Relaxed structures from a DFT study of these cases:
- bulk wurtzite AlN; stress-free
- bulk CsCl-type RuAl; stress-free
- a shorted capacitor of wurtzite AlN (0001) between RuAl(110) electrodes; 8 cation planes thick, CsCl-type RuAl strained to fit the film, abrupt single-domain model

They can include metastable forms, forms that only their symmetry keeps from distorting, and reference structures, such as a clean host or a free molecule. Many lattices were held, and may come from another functional. Learned potentials proposed many of the starting structures, and made any amorphous part.

A periodic stack of film and electrode (110 Al, 80 N and 30 Ru atoms), relaxed in r2SCAN+rVV10 with its third lattice vector free:
220
Lattice="0 5.3705 0 -15.5034 0 0 -7.5384 1.9974 30.4114" pbc="T T T"
Al -0.046 0.023 0.04
Al -14.053 2.669 0.032
Al -3.159 5.351 0.007
Al -4.678 2.648 0.05
N -10.898 2.663 1.821
N -7.817 2.681 1.793
N -9.332 5.338 1.83
N -14.02 2.683 1.919
N -4.706 2.671 1.923
N -1.595 2.671 1.898
N -15.572 5.35 1.916
N -12.429 5.343 1.885
N -6.246 5.348 1.873
N -3.143 5.364 1.907
Al -10.887 0.871 2.434
Al -7.797 0.885 2.425
Al -9.358 3.558 2.435
Al -13.993 0.873 2.456
Al -4.698 0.874 2.486
Al -1.604 0.889 2.503
Al -15.563 3.567 2.511
Al -12.447 3.56 2.458
Al -6.268 3.563 2.459
Al -3.145 3.571 2.488
N -10.889 0.88 4.334
N -7.8 0.886 4.326
N -9.349 3.562 4.331
N -13.999 0.873 4.358
N -4.703 0.875 4.374
N -1.603 0.883 4.39
N -15.557 3.564 4.394
N -12.443 3.556 4.353
N -6.263 3.562 4.352
N -3.152 3.564 4.38
Al -13.997 2.664 4.949
Al -10.895 2.665 4.94
Al -7.806 2.667 4.946
Al -12.444 5.351 4.934
Al -9.345 5.354 4.931
Al -6.257 5.354 4.946
Al -4.707 2.669 4.955
Al -1.604 2.671 4.979
Al -15.55 5.358 4.966
Al -3.152 5.353 4.971
N -14 2.669 6.843
N -10.895 2.668 6.832
N -7.8 2.666 6.837
N -12.446 5.355 6.832
N -9.345 5.353 6.826
N -6.253 5.354 6.841
N -17.107 2.67 6.868
N -4.703 2.669 6.851
N -15.553 5.357 6.859
N -3.152 5.354 6.862
Al -13.998 0.879 7.432
Al -10.896 0.877 7.421
Al -7.799 0.877 7.435
Al -4.703 0.879 7.445
Al -15.55 3.564 7.443
Al -12.449 3.563 7.423
Al -9.348 3.564 7.427
Al -6.251 3.564 7.438
Al -17.105 0.879 7.454
Al -3.154 3.565 7.454
N -17.106 0.879 9.348
N -14 0.88 9.325
N -10.896 0.879 9.313
N -7.795 0.879 9.327
N -4.699 0.88 9.341
N -15.553 3.564 9.338
N -12.449 3.564 9.316
N -9.345 3.566 9.318
N -6.246 3.566 9.332
N -3.152 3.566 9.348
Al -17.104 2.671 9.934
Al -13.998 2.67 9.917
Al -10.897 2.671 9.905
Al -7.796 2.671 9.918
Al -4.7 2.669 9.936
Al -15.55 5.356 9.923
Al -12.448 5.354 9.905
Al -9.348 5.355 9.913
Al -6.246 5.354 9.93
Al -3.152 5.355 9.943
N -17.107 2.672 11.832
N -13.999 2.671 11.811
N -10.894 2.673 11.793
N -7.788 2.671 11.809
N -4.696 2.668 11.831
N -15.55 5.358 11.815
N -12.448 5.355 11.793
N -9.344 5.357 11.805
N -6.238 5.354 11.827
N -3.15 5.353 11.846
Al -17.095 0.88 12.42
Al -13.993 0.877 12.398
Al -10.903 0.884 12.385
Al -7.792 0.882 12.402
Al -4.697 0.886 12.437
Al -15.55 3.568 12.407
Al -12.442 3.568 12.392
Al -9.342 3.563 12.392
Al -6.244 3.564 12.422
Al -3.153 3.561 12.437
N -15.551 3.571 14.297
N -12.437 3.572 14.279
N -9.333 3.565 14.278
N -6.24 3.565 14.322
N -13.988 6.246 14.286
N -17.09 6.252 14.317
N -10.907 6.263 14.27
N -7.785 6.251 14.288
N -4.692 6.269 14.347
N -18.663 3.561 14.35
Al -9.358 5.368 14.841
Al -17.088 2.672 14.912
Al -13.988 2.671 14.855
Al -10.886 2.679 14.877
Al -7.795 2.663 14.9
Al -18.639 5.365 14.91
Al -15.529 5.36 14.898
Al -12.437 5.354 14.892
Al -6.249 5.354 14.913
Al -4.717 2.683 14.961
N -13.999 2.672 16.727
N -9.378 5.379 16.703
N -7.801 2.636 16.79
N -17.089 2.677 16.808
N -10.866 2.702 16.765
N -12.434 5.344 16.797
N -18.638 5.36 16.81
N -15.514 5.376 16.801
N -6.235 5.357 16.801
N -4.733 2.698 16.943
Al -12.445 3.525 17.412
Al -18.634 3.579 17.408
Al -15.513 3.566 17.412
Al -9.307 3.629 17.36
Al -7.843 6.188 17.39
Al -4.686 6.241 17.413
Al -13.95 6.285 17.397
Al -10.909 6.3 17.434
Al -17.062 6.25 17.452
Al -6.364 3.607 17.563
Ru -20.338 2.563 19.522
Ru -12.808 2.395 19.744
Ru -9.956 5.892 19.746
Ru -15.347 4.344 19.81
Ru -7.712 4.427 19.781
Ru -17.912 6.034 19.821
Al -15.4 1.676 19.945
Al -10.252 3.181 19.902
Al -12.664 5.105 19.864
Al -7.452 1.744 19.952
Al -17.821 3.369 19.992
Al -5.031 5.197 19.976
Al -11.39 1.519 21.747
Al -14.045 3.388 21.776
Al -6.234 3.411 21.787
Al -19.194 1.602 21.859
Ru -16.625 2.495 21.944
Ru -8.856 2.493 21.886
Ru -19.223 4.228 21.934
Ru -11.452 4.24 21.855
Al -16.649 5.196 21.854
Al -8.888 5.188 21.88
Ru -14.003 6.066 21.909
Ru -6.214 6.14 21.92
Ru -12.745 2.458 23.765
Ru -15.315 4.292 23.815
Ru -7.578 4.318 23.791
Ru -10.179 6.035 23.844
Al -15.352 1.591 23.92
Al -7.604 1.598 23.887
Al -10.201 3.369 23.881
Al -12.713 5.129 23.895
Al -20.441 5.163 23.943
Ru -17.886 6.039 23.914
Ru -20.478 2.493 23.975
Al -17.861 3.38 23.979
Al -14.065 3.414 25.75
Al -6.534 3.528 25.777
Al -8.876 5.108 25.833
Al -11.456 6.928 25.776
Ru -8.914 2.443 25.899
Ru -14.012 6.139 25.929
N -20.426 2.37 26.048
Ru -16.556 2.501 26.033
Ru -11.495 4.243 26.008
Al -16.508 5.148 25.96
Ru -21.788 6.057 25.952
Ru -19.167 4.262 26.096
Al -18.807 6.767 26.074
Ru -12.538 2.755 27.725
Ru -10.308 5.908 27.809
Al -7.763 6.727 27.821
Ru -21.138 2.733 27.87
Ru -15.024 4.221 27.895
Ru -7.729 4.296 27.947
Al -9.99 3.192 27.979
Al -17.794 3.365 28.031
Al -20.384 5.304 27.979
Al -12.838 5.563 27.958
Al -15.25 7.07 27.991
Ru -17.34 5.809 28.415
N -13.727 5.558 29.746
N -18.414 2.809 29.782
N -15.277 2.87 29.768
N -9.144 2.918 29.794
N -20.074 5.544 29.832
N -7.604 5.617 29.782
N -12.215 2.893 29.878
N -10.698 5.572 29.904
N -21.525 2.879 29.992
Al -18.495 4.636 30.322
Al -15.401 4.72 30.286
Al -16.842 7.334 30.344
Al -13.731 2.002 30.395
Al -9.147 4.713 30.405
Al -19.982 7.329 30.389
